| formula | space group | case | method | remark | result |
|---|---|---|---|---|---|
| tetragonal Ba2IrO4 | I4/mmm | - | HSE06 hybrid DFT | - | electronic DOS in a window of about ±0.2 eV centered on the Fermi energy 0.350 states/eV per atom |
| h-TiAl2 | - | - | revTPSS | - | electronic DOS in a window of about ±0.2 eV centered on the Fermi energy 0.436 states/eV per atom |
| rhombohedral Mg2GaN | R-3m | - | DFT-LDA | - | electronic DOS in a window of about ±0.2 eV centered on the Fermi energy 0.275 states/eV per atom; average vF 5.881 10⁵ m/s; Hill shear modulus 37.35 GPa; polycrystalline Young's modulus (Hill) 95.24 GPa; elastic tensor component C11 179.3 GPa; elastic tensor component C12 48.71 GPa |
| orthorhombic ZrMo2C2 | Immm | - | DFT (PBEsol) | - | electronic DOS in a window of about ±0.2 eV centered on the Fermi energy 0.599 states/eV per atom |
| Bi2Te3-type In2Te3 | - | at 1 GPa | HISS+SOC | - | electronic DOS in a window of about ±0.2 eV centered on the Fermi energy 0.178 states/eV per atom |
| rhombohedral V4TiC5 | R-3m | - | MN15-L | - | electronic DOS in a window of about ±0.2 eV centered on the Fermi energy 0.347 states/eV per atom |
| rhombohedral Pd2Se3 | R-3m | at 3 GPa | optB88-vdW | - | electronic DOS in a window of about ±0.2 eV centered on the Fermi energy 0.528 states/eV per atom |
| Sc2V3Rh | R-3m | - | HSE06 hybrid DFT | - | electronic DOS in a window of about ±0.2 eV centered on the Fermi energy 1.018 states/eV per atom; elastic tensor component C11 161.3 GPa; elastic tensor component C12 143.9 GPa; elastic tensor component C13 122.4 GPa; elastic tensor component C33 227.4 GPa; elastic tensor component C44 38.61 GPa |
| La5Ge4 | C2/m | - | HSE06 hybrid DFT | - | electronic DOS in a window of about ±0.2 eV centered on the Fermi energy 0.481 states/eV per atom |
| Sc4PtNi2Al | R-3m | -1% biaxial strain in the (0001) plane | r2SCAN meta-GGA | - | electronic DOS in a window of about ±0.2 eV centered on the Fermi energy 0.609 states/eV per atom; strain energy per atom 2.084 meV/atom; avg. in-plane stress (+ = tension) -1.969 GPa |
| MgZr4N5 | Immm | -1.5% biaxial strain in the (001) plane | r²SCAN+SOC | - | electronic DOS in a window of about ±0.2 eV centered on the Fermi energy 0.234 states/eV per atom; strain energy per atom 8.913 meV/atom; avg. in-plane stress (+ = tension) -8.225 GPa |
| tetragonal TaW4Mo4 | I4/mmm | - | HSE06 hybrid DFT | - | electronic DOS in a window of about ±0.2 eV centered on the Fermi energy 0.358 states/eV per atom |
| rhombohedral Zr2Ti3Cr | R-3m | - | DFT (PBEsol) | - | electronic DOS in a window of about ±0.2 eV centered on the Fermi energy 1.278 states/eV per atom; degree of spin polarisation around EF -16.36 %; maximum spin magnetic moment on a single atom 1.075 Bohr magnetons |
| orthorhombic Mg2Ni2Al | Immm | - | DFT (PBEsol) | - | electronic DOS in a window of about ±0.2 eV centered on the Fermi energy 0.443 states/eV per atom |
| monoclinic HfWSiGe | P2_1/m | on the lattice of HfTiSiGe | DFT (PBEsol) | - | electronic DOS in a window of about ±0.2 eV centered on the Fermi energy 0.533 states/eV per atom |
| orthorhombic AgSn2Se3 | Immm | -1% biaxial strain in the (001) plane | MS0 | - | electronic DOS in a window of about ±0.2 eV centered on the Fermi energy 0.335 states/eV per atom |
| tetragonal RuCu3Al5 | I-4m2 | - | DFT (PBEsol) | - | electronic DOS in a window of about ±0.2 eV centered on the Fermi energy 0.466 states/eV per atom |
| orthorhombic NiAl3 | Pmmm | +1.6% biaxial strain in the (001) plane | vdW-DF | - | electronic DOS in a window of about ±0.2 eV centered on the Fermi energy 0.446 states/eV per atom; average vF 7.270 10⁵ m/s |
| La2Mn2CGe2 | C2/m | - | DFT (PBEsol) | doubtful: the average over energy may be far from the value at the Fermi level itself, and can even change the other way | electronic DOS in a window of about ±0.2 eV centered on the Fermi energy 0.921 states/eV per atom |
| ScPt6Ag | P4/mmm | -0.8% biaxial strain in the (001) plane | DFT (PBEsol) | - | electronic DOS in a window of about ±0.2 eV centered on the Fermi energy 0.908 states/eV per atom; strain energy per atom 1.819 meV/atom; avg. in-plane stress (+ = tension) -2.437 GPa |
| monoclinic Fe5Pt3 | C2/m | - | MS-B86bl | - | electronic DOS in a window of about ±0.2 eV centered on the Fermi energy 0.774 states/eV per atom; degree of spin polarisation around EF -54.10 %; maximum spin magnetic moment on a single atom 2.948 Bohr magnetons |
| tetragonal Ca2FePbO6 | I4/m | - | vdW-DF-cx | not the ground state | electronic DOS in a window of about ±0.2 eV centered on the Fermi energy 0.491 states/eV per atom; degree of spin polarisation around EF -58.07 %; maximum spin magnetic moment on a single atom 2.104 Bohr magnetons |
| hexagonal LaHgGa | P6_3/mmc | on the lattice of LaZnGa | r²SCAN+D3(BJ) | - | electronic DOS in a window of about ±0.2 eV centered on the Fermi energy 0.635 states/eV per atom |
| tetragonal LuMn2Si2 | I4/mmm | - | SCAN+rVV10 | - | electronic DOS in a window of about ±0.2 eV centered on the Fermi energy 0.527 states/eV per atom; degree of spin polarisation around EF -29.87 %; maximum spin magnetic moment on a single atom 2.443 Bohr magnetons |
| cubic NbCo2Si | Fm-3m | - | DFT (PBEsol) | - | electronic DOS in a window of about ±0.2 eV centered on the Fermi energy 1.125 states/eV per atom; average vF 1.841 10⁵ m/s; degree of spin polarisation around EF -61.08 %; maximum spin magnetic moment on a single atom 0.775 Bohr magnetons |
| MnFe7 | Fm-3m | - | OFR2 | - | electronic DOS in a window of about ±0.2 eV centered on the Fermi energy 0.964 states/eV per atom; degree of spin polarisation around EF -67.22 %; maximum spin magnetic moment on a single atom 3.295 Bohr magnetons |
| orthorhombic TiTaMo5 | Fmm2 | - | DFT (PBEsol) | - | electronic DOS in a window of about ±0.2 eV centered on the Fermi energy 0.787 states/eV per atom |
| trigonal LiGaSTe | P3m1 | - | HSE06+D3(BJ) | - | electronic DOS in a window of about ±0.2 eV centered on the Fermi energy 0.224 states/eV per atom |
| hexagonal VRu3 | P6_3/mmc | +3.6% shear strain between [0001] and [11-20] | r2SCAN meta-GGA | - | electronic DOS in a window of about ±0.2 eV centered on the Fermi energy 1.307 states/eV per atom; strain energy per atom 5.618 meV/atom; τ 3.820 GPa |
| orthorhombic CaRhSe3 | Cmcm | - | WC | - | electronic DOS in a window of about ±0.2 eV centered on the Fermi energy 0.518 states/eV per atom |
| Au3Cu2 | R-3m | on the lattice of Pd3Cu2 | DFT-LDA | - | electronic DOS in a window of about ±0.2 eV centered on the Fermi energy 0.285 states/eV per atom |
| Y3Sb2Te | P-3m1 | - | DFT (PBEsol) | - | electronic DOS in a window of about ±0.2 eV centered on the Fermi energy 0.300 states/eV per atom; Hill shear modulus 38.18 GPa; polycrystalline Young's modulus (Hill) 95.89 GPa; elastic tensor component C11 114.4 GPa; elastic tensor component C12 33.48 GPa; elastic tensor component C13 49.52 GPa |